Computed values

Task: estimate the r²SCAN+rVV10 result for a free-standing (010) film of 6 cation layers cut from polar orthorhombic (Pca21) HfO2 (polar axis c, 2×1 cell, bare, doped with 1 Al for Hf and 1 interstitial H per 53 Å² cell, dopants in the second cation layer at the face with the higher vacuum level before doping) (remark: not checked against measurements).
Answer: mean Al ECoN 5.8, mean Al–ligand bond length 1.901 Å, average Bader charge of Al 2.52 e, shortest interatomic distance between Al and H 2.41 Å and avg. bond-vector change (far from dopants) 0.10 Å

Q: What does PBEsol ΔSCF on r²SCAN+rVV10 geometries give for a Cl atom (in Cl3Si; bonded to Si, and to Hf of the surface; Cl-Si 2.15 Å, Cl-surface Hf 2.93 Å) of the adsorbed product of the step SiCl3* → SiCl2* + Cl* (earlier: Si2Cl6 dissociates at its bond to SiCl3; SiCl3 = trichlorosilyl) on bare monoclinic HfO2(-111) (coverage 0.76 per nm²) (remark: its lab check passed, but had no case like this; the product may have lower forms)?
A: The BE(Cl 2p3/2) relative to E_vac of the surface prior to adsorption (single-line experimental calibration) is 204.23 eV.

Q: What does optB88-vdW//rev-vdW-DF2 give for the reaction WOCl4* → WOCl3* + Cl* on Si-terminated tetragonal WSi2(112) precovered with 12.1 O per nm² (1.24 nm² cell) (remark: the same calculation in rev-vdW-DF2 missed its lab check on clean surfaces' barriers; the barrier may be far too high, as the path may not begin at the reactant's lowest pose; the surface itself rearranges; the layer rearranges into a higher form than its reference, and a lower one may exist; may include a further rebuilding of the surface; a lower path, on which other bonds change too, may exist)?
A: The transition-state energy relative to the gas-phase reactant is 0.10 eV.

Task: estimate the result of a mean-field microkinetic model on r²SCAN+rVV10//rev-vdW-DF2 (worse than guessing on published processes) for thermal ALD of Pt on Pt(111) from PtF6, then Zn(C2H5)2 (doses: 10 Pa for 2 s then 100 Pa for 10 s, with 5 s purges) (remark: this model missed its lab check; saturation is unsure, as dense layers rebuild the surface; etching, with solid C favoured; that may be false, as this functional puts deposition too far uphill; the co-reactant alone keeps depositing its own metal; the outcome rests on a by-product's vapour pressure, which is very unsure).
Answer: net Pt growth per cycle at 400 °C -0.68 atoms/nm²

Q: What does DD-PBE0 on HSE06 geometries give for the Mg(Ga)–Zn(Ga) complex in β-gallium oxide in C2/m, #12 (charge -1, spin 1/2, on the Ga site with 4 O at a mean 1.84 Å and the Ga site with 6 O at a mean 2.00 Å, about C1 symmetry, nucleus: Zn with 4 O at 1.89 to 1.99 Å, part of the defect, 1.99 Å from the atom with the most spin)?
A: The eQV_zz/h (⁶⁷Zn) is 25.1 MHz and the net unpaired spin inside the atomic Voronoi polyhedron is 0.004 electrons.

Task: estimate the RPBE on r²SCAN geometries result for an Au(Si) center in orthorhombic iridium monosilicide (IrSi) in Pnma, #62 (remark: not checked against measurements).
Answer: solution energy of Au relative to bulk Au and bulk Si 3.22 eV

Q: What does transition-state theory with Eckart tunneling on CCSD(T)//ωB97X-D3(BJ) give for the protolytic elimination of HCl from WCl4F + HF to form WCl3F2 in the gas phase (remark: the same calculation in ωB97M-V missed its lab check on rates; strong spin-orbit coupling is left out; its basis overbinds saddles with such heavy atoms, so the barrier is probably too low)?
A: The log10 k at 100 °C (high-pressure limit, k in cm³ molecule⁻¹ s⁻¹) is -14.2, the log10 k at 200 °C (high-pressure limit, k in cm³ molecule⁻¹ s⁻¹) is -13.9, the log10 k at 300 °C (high-pressure limit, k in cm³ molecule⁻¹ s⁻¹) is -13.8 and the log10 k at 400 °C (high-pressure limit, k in cm³ molecule⁻¹ s⁻¹) is -13.6.

Q: What does harmonic transition-state theory on RPBE//rev-vdW-DF2 give for the surface reaction NiCl2(ads) → NiCl(ads) + Cl(ads) on Al/Ni-terminated NiAl(110) initially covered with CH3 at 7.5 per nm² (slab cell with a surface area of 0.94 nm²) (remark: the layer rearranges into a lower form than its reference; an adsorbed state may be short-lived; the layer has a lower arrangement that the search missed; the saddle has no imaginary mode on a rigid slab; the layer rearranges into a higher form than its reference, and a lower one may exist; the barrier may be too low, as DFT didn't follow the whole path)?
A: The 300 °C reverse rate constant per site at unit coverages, log10(k/s⁻¹) is -0.8.

Task: estimate the rev-vdW-DF2 result for SiHCl3* → SiCl3* + H* over Si-terminated NbSi2(10-12) in the presence of 7.8 CH3 per nm² (slab cell with a surface area of 1.53 nm²) (remark: this method missed its lab check on clean surfaces' barriers; the surface itself rearranges; the layer rearranges into a higher form than its reference, and a lower one may exist; may include a further rebuilding of the surface; the saddle is mainly another motion than the bond's breaking).
Answer: activation barrier relative to the adsorbed reactant 1.11 eV and transition-state energy relative to the gas-phase reactant 0.78 eV

Q: What does DFT-r2SCAN give for interstitial boron diffusion in cubic purple plague (AuAl2) in Fm-3m, #225 (in its stable configuration B displaces Au and occupies its site, at the highest-energy transition state for 3D diffusion, B coordinated by 6 Al and 2 Au)?
A: The q_Bader(B) is -1.24 e and the V_Bader(B) is 15.2 Å3.

Task: estimate the TASK on r²SCAN+rVV10 geometries result for a metal-ferroelectric-metal stack of (001)-oriented Pca2_1 Hf0.5Zr0.5O2 and Si-terminated CoSi2(001) at zero bias (8 cation planes thick, ordered alloy, fluorite-type CoSi2 strained to fit the film, abrupt single-domain model, polarization counted from cubic fluorite, with 1/2 O removed for each outermost cation at its top interface) (remark: not checked against measurements; the electrode is strained by up to 5.1%; such voltages were far off in lab checks, mostly with the wrong sign).
Answer: built-in bias from the top-minus-bottom electron barrier difference at zero electric displacement -0.04 V

Q: What does transition-state theory on r²SCAN+rVV10 give for an isolated Cl adatom on Ag(100) (remark: this method missed its lab check on barriers)?
A: The per-path rate constant for hopping in the lowest-barrier direction at 25 °C is 2.7e+09 s⁻¹, the per-path rate constant for hopping in the lowest-barrier direction at 100 °C is 9.2e+09 s⁻¹ and the per-path rate constant for hopping in the lowest-barrier direction at 250 °C is 3.7e+10 s⁻¹.

Q: What does RPBE//rev-vdW-DF2 give for hydrogen transfer from cyclo[CH2CH2CH2CH2CH2CH2CHCH]* to the mixed Al–Cu-terminated η2-CuAl(001) surface (axes b < c < a), giving cyclo[CH2CH2CH2CHCH2CH2CHCH]* + H* (remark: not checked against measurements)?
A: The reaction energy with each species adsorbed separately is 0.85 eV.

Q: What does HSE06 on r²SCAN geometries give for an O atom (bonded to 1 In and 2 Zn at 1.91 to 2.09 Å) in a-InGaZnO (In:Ga:Zn = 3:1:1) (non-defective cell, melt-quench realization 8) (remark: such values missed their lab check; a learned potential made the glass)?
A: The ¹⁷O NMR quadrupolar coupling parameter C_Q is 5.09 MHz.

Q: What does r²SCAN+rVV10 give for a surface O atom (bonded to 2 Zr, and to Hf of the adsorbate; 0.7 Å below the adsorbate-free surface's top heavy atom; one of 2 alike) beside the adsorbed product of the step O-Hf(NMe2)3* + H2O → O-Hf(NMe2)2(OH)* + HNMe2 (earlier: Hf(NMe2)4 binds at O-H and loses NMe2 as HNMe2) on monoclinic ZrO2(001) hydroxylated to 7.5 bridged OH groups/nm² (surface coverage 0.93 nm⁻²) (remark: the product may have lower forms)?
A: The O-Zr bond length (min) is 2.04 Å, the O-Zr bond length (max) is 2.17 Å and the oxygen–hafnium bond distance to the adsorbate is 2.17 Å.

Q: What does HISS give for the Cl-for-O substitution in amorphous Ga-Zn oxide with 5 Ga to every 1 Zn (O site, first coordination shell in the undefected structure: 3 Ga at 1.84, 1.92, 1.96 Å) (remark: a learned potential made the glass; not checked against measurements; one site in one model)?
A: The Fermi level, counted upwards from the conduction band minimum, at which the ion takes two electrons and parts into a neutral O vacancy and a distant ion (charge +1) is -0.22 eV.

Q: What does DD-PBE0 on HSE06 geometries give for a W(i) center in zinc-blende gallium arsenide (charge +3, spin 3/2, about Td symmetry, nucleus: Ga with 4 As at 2.37 to 2.53 Å and 1 W at 2.69 Å, 2.69 Å from the atom with the most spin, mean of 4 alike)?
A: The net unpaired spin inside the atomic Voronoi polyhedron is 0.038 electrons.

Task: estimate the B2GP-PLYP-D3(BJ)//ωB97X-D3(BJ) result for the gas-phase dissociative electron attachment e⁻ + SePhCl → SeCl⁻ + Ph (remark: not checked against measurements).
Answer: Eth (thermochemical, 0 K) 0.79 eV

Task: estimate the DFT-HSE06 result for a H(i) center in trigonal lithium niobate (remark: a lower state may be missing; the carriers may be the host's own; a charge may not be stable; the host's gap is unsure; not checked against measurements).
Answer: acceptor level (0/-) below Ec 0.34 eV

Q: What does HSE06 on r²SCAN geometries give for an O atom (bonded to 1 Ga and 2 Zn; 2.79 Å from the defect) at an O vacancy holding two H (charge 0; as two H on metals; the missing O was bonded to 1 Ga and 3 Zn; nearest metals Ga at 1.8 Å, Zn at 2.1 Å, Zn at 2.2 Å, Zn at 3.1 Å and Zn at 3.2 Å) in gallium zinc oxide (amorphous, 1 Ga per 2 Zn) (remark: such values missed their lab check; a learned potential made the glass; includes a lasting rearrangement of the glass)?
A: The ¹⁷O NMR quadrupolar coupling parameter C_Q is 5.83 MHz.

Q: What does RPBE give for diffusion of S along the Ir(111)–α-quartz SiO2(0001) coincidence boundary, SiO2 being O-terminated (13:4 heterointerface supercell, azimuthal angle 13.9°, misfit strain of -0.4% and -0.4% accommodated in SiO2) (remark: the same calculation in r2SCAN missed its lab check; an idealized interface)?
A: The segregation energy referenced to the solute's lowest-energy site in bulk Ir (negative values favor segregation) is -2.88 eV.

Q: What does DFT-HSE06 give for an O vacancy near the interface of orthorhombic Hf0.5Zr0.5O2(100) on amorphous SiO2 (3.0 Å into the orthorhombic Hf0.5Zr0.5O2 from interface 1) (remark: one site in one model; shallow levels aren't counted; a nearby site is lower; a lower state of another sort isn't counted)?
A: The stable charge state with the Fermi level at the VBM of orthorhombic Hf0.5Zr0.5O2 is 2 e and the thermodynamically stable charge state at EF = E_CBM of orthorhombic Hf0.5Zr0.5O2 is -2 e.

Q: What does G0W0@ωB97X-D3(BJ)//ωB97X-D3(BJ) give for gaseous Y(tBu)Cl2 (name: (tert-butyl)dichloroyttrium) (remark: not checked against measurements)?
A: The binding energy of occupied level 1, counted from the highest, with levels of like energy grouped is 8.2 eV, the binding energy of occupied level 2, counted from the highest, with levels of like energy grouped is 11.3 eV, the binding energy of occupied level 3, counted from the highest, with levels of like energy grouped is 11.5 eV, the binding energy of occupied level 4, counted from the highest, with levels of like energy grouped is 11.7 eV, the binding energy of occupied level 5, counted from the highest, with levels of like energy grouped is 12.1 eV and the binding energy of occupied level 6, counted from the highest, with levels of like energy grouped is 12.3 eV.

Q: What does DFT-HSE06 give for Y on Ba's site in rhombohedral BaTiO3 in R3m (remark: not converged with the cell's size; this method missed its lab check on levels)?
A: The zero-phonon line for hole capture in charge state 0 is 3.57 eV, the E_rel (h⁺ capture at q = 0) is 0.97 eV, the average vibrational quantum for hole capture by a center of charge 0 is 80 meV, the S (Huang–Rhys, lower bound) for h⁺ capture at q = 0 is 12.2, the classical NMP hole-capture barrier (initial charge state 0) is 1.74 eV and the luminescence peak if a centre of charge 0 captures a hole radiatively is 2.60 eV.

Task: estimate the DFT-r2SCAN result for the (110) facet of cubic barium stannate (BaSnO3) in Pm-3m, #221 (cubic perovskite structure, 17.5 Å slab, relaxed in the 1×1 cell, a cut that shares one atomic plane's atoms between the two sides, with O outermost on both sides, for the O atom 1.17 Å below the outermost atom) (remark: may depend on the slab's thickness).
Answer: out-of-plane displacement Δz from the bulk site (positive outward) 0.01 Å, magnitude of the lateral shift from the unrelaxed bulk position 0.27 Å, Bader effective charge Q -1.35 e and minimum O-Sn distance 2.094 Å

Q: What does HISS give for O interstitial in 1:3:6 (In:Ga:Zn) amorphous In-Ga-Zn oxide (at a site where it relaxes in charge state 0 to a peroxide ion, with O–Zn bonds of 1.92, 1.95 and 2.24 Å on one O and 1.98 and 2.10 Å on the other) (remark: a learned potential made the glass; not checked against measurements, and a related check on crystals missed; a single hole may be bound too weakly; one site in one model; includes a lasting rearrangement of the glass)?
A: The correlation energy U is -0.03 eV.

Task: estimate the DFT-r2SCAN result for O at the Σ5 (310)[001] symmetric tilt grain boundary in bcc W (most stable site, one solute atom per 0.79 nm²).
Answer: shortest O-W distance from the solute 2.01 Å, net atomic charge of the O solute (Bader) -1.28 e and oxygen solute atomic volume from Voronoi analysis 11.4 Å3

Q: What does harmonic transition-state theory on RPBE//rev-vdW-DF2 give for the reaction CH4* → CH3* + H* on Al-terminated γ-TiAl(110) precovered with 10.2 CH3 per nm² (1.37 nm² cell) (remark: the surface itself rearranges; the layer rearranges into a lower form than its reference; the layer has a lower arrangement that the search missed; counts from the reactant's rearranged layer; may include a further rebuilding of the surface)?
A: The log10(k1/s⁻¹), forward step, T = 200 °C is -21.3, the log10(k1/s⁻¹), forward step, T = 300 °C is -16.0 and the log10(k1/s⁻¹), forward step, T = 400 °C is -12.2.

Task: estimate the r²SCAN+rVV10 result for the band of the rock of CH3 bonded to C (mixed with the skeletal bend at CH bonded to two C and N; skeletal bend at N bonded to two C and two Mo; the 6th highest in wavenumber of 8 such; one mode per cell) at the reacting site after the step SiH3(NiPr2) → SiH3* + NiPr2* on clean Mo(110) (1.1 nm² per periodic cell) (remark: not checked against measurements; the product may have lower forms).
Answer: per-cell infrared absorption intensity for light polarized normal to the surface 0.0 km/mol

Task: estimate the LAK on r²SCAN geometries result for an O atom (bonded to 3 Ga; 3.60 Å from the defect) at interstitial H (charge -1; as a hydroxyl; nearest metals Ga at 2.5 Å, In at 2.7 Å, Ga at 2.7 Å, Ga at 2.9 Å and Ga at 2.9 Å) in amorphous In-Ga oxide (In:Ga = 1:5) (remark: such values missed their lab check; a learned potential made the glass; metals trap two of the electrons, and in HSE06 such forms are almost never as stable as charge +1).
Answer: ¹⁷O NMR quadrupolar coupling parameter C_Q 5.69 MHz

Q: What does LAK on r²SCAN geometries give for an O atom (bonded to 1 In and 2 Zn; 3.40 Å from the defect) at an O vacancy (charge +2; the missing O was bonded to 2 In and 1 Ga; nearest metals Ga at 2.0 Å, In at 2.2 Å, In at 2.5 Å, Ga at 3.3 Å and Zn at 3.6 Å) in amorphous In-Ga-Zn oxide (In:Ga:Zn = 2:1:2) (remark: such values missed their lab check; a learned potential made the glass; includes a lasting rearrangement of the glass; the sign means little, as η is near 1)?
A: The ¹⁷O NMR quadrupolar coupling parameter C_Q is -1.31 MHz.

Q: What does DFT-HSE06 give for H interstitial in 10:1:1 (In:Ga:Zn) amorphous In-Ga-Zn oxide (mean over 9 sites with 3 In around the hydroxyl's O) (remark: a learned potential made the glass; not checked against measurements)?
A: The lowest single-hop oxygen-to-oxygen proton migration barrier, charge +1 is 0.74 eV.